First-principles data

- TaCu in No. 221, initially P4/mmm: DFT (PBE) energy relative to the CuPt type structure -66.01 meV/atom
- NiCu in No. 221: MEAM (force field) energy relative to the CuPt type structure 140.7 meV/atom
- beta-brass (CuZn) in No. 221: DFT-LDA (remark: doubtful: it includes the strain energy of another functional's geometry) energy relative to the CuPt type structure -36.31 meV/atom
- TiMg in No. 123: EAM (force field) energy relative to the CuPt type structure 57.57 meV/atom
- B2 TiCu, initially P4/mmm: MACE-MPA-0 (machine-learned potential) energy relative to the CuPt type structure -135.8 meV/atom
- FePd in No. 221: r²SCAN+rVV10 (remark: not the ground state; doubtful: it includes the strain energy of another functional's geometry) energy relative to the CuPt type structure 15.68 meV/atom
- CoFe in No. 65: DFT (PBE) (remark: doubtful: it includes the strain energy of another functional's geometry) energy relative to the CuPt type structure -78.70 meV/atom
- TiAl in P-6m2: EAM (force field) energy relative to the CuPt type structure 7.99 meV/atom
- NiPt in No. 221: revPBE (remark: doubtful: it includes the strain energy of another functional's geometry) energy relative to the CuPt type structure 56.02 meV/atom
- TiIn in No. 187: DFT-LDA (remark: doubtful: it includes the strain energy of another functional's geometry) energy relative to the CuPt type structure -7.36 meV/atom
- TaAl in No. 221: EAM (force field) energy relative to the CuPt type structure 237.8 meV/atom
- CoPt in No. 221: LAK (remark: doubtful: it includes the strain energy of another functional's geometry) energy relative to the CuPt type structure 6.92 meV/atom